Simulation summary

When an ordered Mg0.5Zn0.5O(100) slab (P4/nmm) (7.5 Å thick film) is calculated with rigid-ion Morse (force field), the surface energy σ is 1.97 J/m2. When a HfTaGe(001) slab (I4/mmm) (14.6 Å thick film) is calculated with r²SCAN, the surface energy σ is 1.87 J/m2. When a BaPt2Zn2(100) slab (I4/mmm) (4.3 Å thick film) is calculated with MACE-MPA-0 (machine-learned potential), the surface energy σ is 0.78 J/m2. We ran DFT-LDA on the (100) surface of Mo4Cr3 (I4/mmm) (6.0 Å film) (remark: doubtful: it includes the strain energy of another functional's geometry) and found that its surface energy σ is 3.61 J/m2. When the (010) surface of Ge4SeTe3 (P2/c) (16.5 Å film) is calculated with r²SCAN, the surface energy σ is 0.19 J/m2. When a Zr2Pd2Au(001) slab (Cmcm) (9.7 Å thick film) is calculated with GGA-PBEsol, the surface energy σ is 1.61 J/m2. When a TiPdZn2(110) slab (F-43m) (4.3 Å thick film) is calculated with optB88-vdW (remark: doubtful: it includes the strain energy of another functional's geometry), the surface energy σ is 1.42 J/m2. We ran PET-MAD-S 1.6 (machine-learned potential) on an ordered Sr0.5Ca0.5F(10-10) slab (R-3m) (11.8 Å thick film) and found that its surface energy σ is 0.61 J/m2. When a Pb4SnSe2Te3(010) slab (Imm2) (6.3 Å thick film) is calculated with r²SCAN, the surface energy σ is 0.13 J/m2. We ran HSEsol+SOC on an Y2LuScO6(11-20) slab (P-6m2) (7.2 Å thick film) (remark: doubtful: it includes the strain energy of another functional's geometry) and found that its surface energy σ is 1.35 J/m2. When an In5NP4(11-20) slab (R3m) (8.1 Å thick film) is calculated with GGA-PBEsol, the surface energy σ is 0.57 J/m2. When the (110) surface of CrCoB (Fmmm) (3.5 Å film) is calculated with SevenNet-l3i5 (machine-learned potential), the surface energy σ is 2.82 J/m2. When a Fe4PdNi5(110) slab (Pmmm) (8.2 Å thick film) is calculated with SevenNet-l3i5 (machine-learned potential), the surface energy σ is 1.73 J/m2. We ran BEEF-vdW on a BaRhBiO6(11-20) slab (P312) (5.4 Å thick film) (remark: doubtful: it includes the strain energy of another functional's geometry) and found that its surface energy σ is 0.57 J/m2. When the (100) surface of SrMgPt2Sn (I-4m2) (8.7 Å film) is calculated with GGA-PBEsol, the surface energy σ is 1.05 J/m2. We ran r²SCAN on an ordered Hf0.5Zr1.5Pd(110) slab (P4mm) (7.0 Å thick film) and found that its surface energy σ is 1.89 J/m2.